bare Pt(111) surface, ordered monolayer of the phosphonic acid C4H11O3P (R-PO(OH)2 → RPO3H* + ½ H2, R = butyl), 4.28 molecules per nm², 2 per cell by optB88-vdW on rev-vdW-DF2 geometries (remark: not checked against measurements; noisy by about 0.05 eV) → work function of the uncoated surface 5.99 eV